Formula & Case & Theory & Remark & Result \\
\hline
near-interfacial O_i defect in an a-Al2O3/a-InGa3Zn2O8 stack & 5.8 Å into the amorphous InGa3Zn2O8 from interface 1, bonded to 1 O at charge +2, bonded to 1 Ga + 2 In + 1 Zn at charge -2 & HSE & one site in one model & net spin magnetic moment in charge state +2 2 μ_B; O–O bond length, the shortest bond of the O atom, in charge state +2 1.198 Å; partial charge of the oxygen atom from intrinsic atomic orbitals, charge state +2 0.08 e; peak single-atom spin from Hirshfeld population analysis, on O, in the +2 charge state 0.99 μ_B \\
N_O with added H near the a-HfO2/a-In2O3 interface & 2.3 Å into the amorphous In2O3 from interface 1 & HSE & one site in one model; the passivant doesn't stay bonded at the defect & net spin magnetic moment in charge state +4 2 μ_B; peak single-atom spin from Hirshfeld population analysis, on O, in the +4 charge state 0.84 μ_B \\
Zn on Hf's site near the interface of amorphous HfO2 on amorphous InGaZn4O7 & 1.7 Å into the amorphous HfO2 from interface 1, at a site bonded to 7 O & HSE & one site in one model & net spin magnetic moment in charge state -2 0.00 μ_B; Zn–O bond length, the shortest bond of the Zn atom, in charge state -2 1.955 Å; partial charge of the zinc atom from intrinsic atomic orbitals, charge state -2 1.50 e \\
H-containing As_Si complex near the interface of HfO2/SiO2 on Si0.75Ge0.25(001) coherently strained to Si & 3.1 Å into the Si0.75Ge0.25 from interface 1, the upper (001) face of Si0.75Ge0.25 against SiO2 & HSE & one site in one model; the passivant doesn't stay bonded at the defect & net spin magnetic moment in charge state +2 0.00 μ_B \\
interstitial O near the interface of amorphous Al2O3 on bixbyite In2O3(001) & 0.4 Å into the amorphous Al2O3 from interface 2, bonded to 2 Al + 1 In at charge +2, bonded to 4 Al at charge -2 & HSE & one site in one model; the defect moves or rebonds away from this site & net spin magnetic moment in charge state +2 0.00 μ_B; O–Al bond length, the shortest bond of the O atom, in charge state +2 1.770 Å; partial charge of the oxygen atom from intrinsic atomic orbitals, charge state +2 -0.85 e \\
a Si vacancy near the interface of pseudomorphic Si0.5Ge0.5 on Si(001) & 4.8 Å into the Si from interface 1, at a site bonded to 4 Si & HSE & one site in one model & net spin magnetic moment in charge state 0 0.00 μ_B; minimum Si–Si distance across the vacancy (q = 0) 2.95 Å \\
one Se guest atom on free-standing monolayer h-BN containing a four-atom pore (one N site and its three neighbours) with 6 rim O substituents & where it lands & r2SCAN+rVV10 & - & total magnetic moment μ_tot (spin contribution) 2 μ_B \\
O vacancy in the vicinity of the a-HfO2/a-La2O3 interface & 0.5 Å into the amorphous HfO2 from interface 1, at a site bonded to 2 Hf + 2 La & HSE & one site in one model & net spin magnetic moment in charge state +2 0.00 μ_B; minimum Hf–Hf distance across the vacancy (q = +2) 3.87 Å \\